{"compound": "reaction Ru(CH3C(O)CHC(CH2)O)(acac)(CO)2* → Ru(acac)(CO)2* + CH3C(O)CHC(CH2)O* on Ru(0001) precovered with 15.7 Si per nm²", "system": "1.59 nm² cell, acac: acetylacetonate", "method": "RPBE//rev-vdW-DF2", "remark": "an adsorbed state may be short-lived; the search may have missed a lower arrangement of the layer; the barrier may be far too high, as the top wasn't joined to the reactant; no saddle, as the path falls straight to the products; further bonds break past the saddle", "ΔE_max of the proposed path vs. adsorbed reactant [eV]": 0.93}
{"compound": "α-Al₂O₃", "space_group": "R-3c, No. 167", "system": "Hᵢ, charge 0, spin 1/2, about S6 symmetry, nucleus: O with 4 Al at 1.86 to 1.98 Å and 1 H at 2.03 Å, 2.03 Å from the atom with the most spin, mean of 6 alike", "method": "hybrid DFT (HSE06)", "remark": "this charge is never the stable one", "¹⁷O principal hyperfine coupling constant (smallest in magnitude) [MHz]": -30.1, "oxygen-17 hyperfine interaction tensor eigenvalue with the middle absolute value [MHz]": -30.2, "oxygen-17 hyperfine interaction tensor eigenvalue farthest from zero [MHz]": -58.5, "core contribution to the ¹⁷O Fermi contact term [MHz]": 6.96}